First-principles data

Q: What does r2SCAN meta-GGA give for a neutral Zn-site vacancy (V_Zn) in Sr5Zn6As8 (space group C2/m) (Zn-rich)?
A: The energy of formation is 1.08 eV.